Calculated properties

initial complex of CuI with TiCl4 on the gas-phase ligand-exchange pathway to CuCl + TiCl3I, spin multiplicity 1 | ωB97X-D3(BJ) | Cu-I distance (bond that the reaction breaks): 2.37 Å | Cu-I Mayer bond order (bond that the reaction breaks): 1.06 | Ti-Cl distance (bond that the reaction breaks): 2.26 Å | Ti-Cl Mayer bond order (bond that the reaction breaks): 0.82 | Cu-Cl distance (bond that the reaction forms): 2.20 Å | Cu-Cl Mayer bond order (bond that the reaction forms): 0.52